Simulation summary

- Ag2HgPbSTe3 (space group Cm): PET-OMAD-S (machine-learned potential) E_f 0.0 eV atom⁻¹
- rhombohedral nickel oxide (space group R-3m): r2SCAN maximum spin magnetic moment on a single atom 1.592 Bohr magnetons [measured: ordered moment = 2 μB (rhombohedral, for Ni, neutron diffraction)]